Calculated properties

- alpha-PbO2-type TiO2, (100) facet, slab thickness = 4.6 Å: revPBE E_vac − E_VBM 7.78 eV; vs experiment: TiO2 (anatase, I41/amd): ionisation energy 7.3 eV (valence band maximum relative to vacuum)
- low quartz (SiO2), (0001) facet, slab thickness = 9.1 Å: DFT (PBEsol) E_vac − E_VBM 8.37 eV; vs experiment: SiO2 (amorphous): ionisation energy 9.4 eV
- Pb2PF (R-3m), (11-20) surface, 4.2 Å film: DFT (LDA) E_vac − E_VBM 4.33 eV
- RhTaO4 (I41md), (110) surface, 9.5 Å film: DFT (PBEsol) E_vac − E_VBM 6.49 eV
- pyrite-type HAlO2, (001) facet, slab thickness = 7.1 Å: DFT (PBEsol) E_vac − E_VBM 6.94 eV
- Ba2Te3 (barium telluride) (I41md), (110) facet, slab thickness = 4.7 Å: DFT (PBE) E_vac − E_VBM 4.28 eV
- Bi1 Sb1 Se1 Te2 (R3m), atomically thin sheet, 2L: HSE06@PBE (remark: doubtful) E_vac − E_VBM 4.90 eV
- Mo1 S5 Se1 W2, atomically thin sheet: DFT (PBEsol) (remark: doubtful) E_vac − E_VBM 5.84 eV
- Ge2 Sb6 Se6 Sn1 Te6, atomically thin sheet: DFT (PBE) (remark: doubtful) E_vac − E_VBM 5.11 eV
- ordered In0.5Ga0.5As (P3m1), (11-20) facet, slab thickness = 6.3 Å: PBE+D3(BJ) E_vac − E_VBM 5.11 eV
- MgHgZnS3 (magnesium mercury zinc sulfide) (P3m1), (11-20) facet, slab thickness = 6.0 Å: DFT (PBE) E_vac − E_VBM 5.75 eV
- Bi1 Li1 Se1 Te1 (Pmn21), (100) facet, slab thickness = 6.7 Å: DFT (PBEsol) E_vac − E_VBM 4.90 eV
- SnHfO3 (tin hafnium oxide) (R-3), atomically thin sheet, 2L: DFT (LDA) E_vac − E_VBM 5.22 eV
- ordered GaTe0.5Se0.5 (P3m1), atomically thin sheet, 3L: PBE+D3(BJ) (remark: doubtful) E_vac − E_VBM 4.47 eV
- S1 Sb2 Se1 Te1 (R3m), atomically thin sheet, 2L: PBE+D3(BJ) (remark: doubtful) E_vac − E_VBM 4.95 eV
- NaCuO2 (sodium copper oxide) (C2/m), (100) facet, slab thickness = 5.7 Å: PBE+U E_vac − E_VBM 5.88 eV
- InGaO3 (indium gallium oxide) (R-3), (0001) facet, slab thickness = 9.5 Å: DFT (PBEsol) E_vac − E_VBM 6.38 eV
- Pb2 Se2 Sn1 Te1 (Imm2), (010) facet, slab thickness = 12.4 Å: AM05 E_vac − E_VBM 4.22 eV
- 3C-SiC (F-43m), (110) facet, H-passivated thin film, t = 7.7 Å: DFT (PBE) E_vac − E_VBM 5.11 eV
- InTe (indium telluride) (R3m), atomically thin sheet, 3L: PBE+D3(BJ) (remark: doubtful) E_vac − E_VBM 4.88 eV
- Li2TaNbO6 (lithium tantalum niobium oxide) (Amm2), (010) facet, slab thickness = 13.3 Å: DFT (PBE) E_vac − E_VBM 7.62 eV
- ordered In0.5Ga0.5N, slab cut parallel to the (11-20) plane, around 8 Å in thickness, indices relative to the ordered structure's axes, outermost In exchanged for Al: PBE0@PBE E_vac − E_VBM 6.73 eV
- ordered Hf0.5Zr0.5S2 (C2/m), atomically thin sheet, 2L: DFT (PBEsol) E_vac − E_VBM 6.59 eV
- α-cristobalite GeO2 (P41212), (001) facet, slab thickness = 9.1 Å: revPBE+D3 E_vac − E_VBM 7.87 eV